wurtzite GaN co-doped with Ca (16.7% of cation sites) and Nb (8.33% of cation sites), stress-free, one quasi-random Ga36Ca8Nb4N48 cell, single domain; r2SCAN+rVV10 (remark: not checked against measurements); elastic stiffness coefficient c11 (Voigt notation): 261 GPa; elastic stiffness coefficient c12 (Voigt notation): 123 GPa; elastic stiffness coefficient c13 (Voigt notation): 107 GPa; elastic stiffness coefficient c33 (Voigt notation): 250 GPa; elastic stiffness coefficient c44 (Voigt notation): 66 GPa
ZrO$_{2}$ (polar orthorhombic, No. 29) doped with Gd and Nb on 12.5% and 12.5% of the cation sites respectively, stress-free, one quasi-random Zr24Gd4Nb4O64 cell, single domain, axis 1 the long one and 3 along the polarization as counted from fluorite; GGA-PBEsol (remark: not checked against measurements); elastic stiffness coefficient c11 (Voigt notation): 306 GPa; elastic stiffness coefficient c22 (Voigt notation): 347 GPa; elastic stiffness coefficient c33 (Voigt notation): 328 GPa; elastic stiffness coefficient c23 (Voigt notation): 115 GPa; elastic stiffness coefficient c13 (Voigt notation): 92 GPa; elastic stiffness coefficient c12 (Voigt notation): 122 GPa
wurtzite ZnO co-doped with Li (25% of cation sites) and Al (25% of cation sites), stress-free, one quasi-random Zn24Li12Al12O48 cell, single domain; r2SCAN+rVV10 (remark: not checked against measurements); elastic stiffness coefficient c11 (Voigt notation): 176 GPa; elastic stiffness coefficient c12 (Voigt notation): 89 GPa; elastic stiffness coefficient c13 (Voigt notation): 81 GPa; elastic stiffness coefficient c33 (Voigt notation): 180 GPa; elastic stiffness coefficient c44 (Voigt notation): 43 GPa
wurtzite AlN co-doped with Mg (25% of cation sites) and Si (25% of cation sites), stress-free, one quasi-random Al24Mg12Si12N48 cell, single domain; HSE (remark: not checked against measurements); elastic stiffness coefficient c11 (Voigt notation): 359 GPa; elastic stiffness coefficient c12 (Voigt notation): 130 GPa; elastic stiffness coefficient c13 (Voigt notation): 107 GPa; elastic stiffness coefficient c33 (Voigt notation): 335 GPa; elastic stiffness coefficient c44 (Voigt notation): 111 GPa
wurtzite-structure GaN with 16.7% of its cation sites occupied by Lu, (0001) film at -3% biaxial strain, one quasi-random Ga40Lu8N48 cell, single domain; r2SCAN+rVV10 (remark: not checked against measurements); elastic stiffness coefficient c11 (Voigt notation): 337 GPa; elastic stiffness coefficient c12 (Voigt notation): 167 GPa; elastic stiffness coefficient c13 (Voigt notation): 128 GPa; elastic stiffness coefficient c33 (Voigt notation): 360 GPa; elastic stiffness coefficient c44 (Voigt notation): 67 GPa
wurtzite AlN with Gd on 33.3% of the cation sites, (0001) film at +3% biaxial strain, one quasi-random Al32Gd16N48 cell, single domain; r²SCAN (remark: not checked against measurements); elastic stiffness coefficient c11 (Voigt notation): 218 GPa; elastic stiffness coefficient c12 (Voigt notation): 102 GPa; elastic stiffness coefficient c13 (Voigt notation): 106 GPa; elastic stiffness coefficient c33 (Voigt notation): 210 GPa; elastic stiffness coefficient c44 (Voigt notation): 84 GPa
Pca2₁ ZrO$_{2}$ with an uncompensated oxygen-vacancy concentration of 1.56% of the O sublattice, (111) film at -2% biaxial strain, Zr32O63 cell, single domain, axis 1 the long one and 3 along the polarization as counted from fluorite; r²SCAN (remark: not checked against measurements); elastic stiffness coefficient c11 (Voigt notation): 405 GPa; elastic stiffness coefficient c22 (Voigt notation): 394 GPa; elastic stiffness coefficient c33 (Voigt notation): 362 GPa; elastic stiffness coefficient c23 (Voigt notation): 129 GPa; elastic stiffness coefficient c13 (Voigt notation): 126 GPa; elastic stiffness coefficient c12 (Voigt notation): 169 GPa
polar orthorhombic (Pca21) Hf0.5Zr0.5O2 with Ce on 6.25% of the cation sites, (001) film at 0% biaxial strain, one quasi-random Hf15Zr15Ce2O64 cell, single domain, axis 1 the long one and 3 along the polarization as counted from fluorite; GGA-PBEsol (remark: not checked against measurements); elastic stiffness coefficient c11 (Voigt notation): 365 GPa; elastic stiffness coefficient c22 (Voigt notation): 380 GPa; elastic stiffness coefficient c33 (Voigt notation): 370 GPa; elastic stiffness coefficient c23 (Voigt notation): 131 GPa; elastic stiffness coefficient c13 (Voigt notation): 117 GPa; elastic stiffness coefficient c12 (Voigt notation): 149 GPa